Simulation summary

Sr2PdPt4Sn3 (P-4m2, no. 115) was studied in r2SCAN, where its reflectance at a wavelength of 450 nm equals 47 %, its reflectance at a wavelength of 550 nm equals 52 %, its reflectance at a wavelength of 633 nm equals 59 % and its reflectance at a wavelength of 650 nm equals 57 %.